DFT results

Q: What does DFT (PBEsol) give for the barium vanadium palladium oxide BaV<sub>2</sub>PdO<sub>8</sub> (space group P-3, #147)?
A: The average volume per atom is 14.0 A^3/atom.